First-principles data

## BaSr4O5 (C2/m)
PBEsol results
E_form: -2.78 eV per atom

## Sr2YO3 (P-3m1), P-3m1 atomic arrangement with 17% mixed pairs
SevenNet-l3i5 (machine-learned potential) results
E_form: -2.72 eV per atom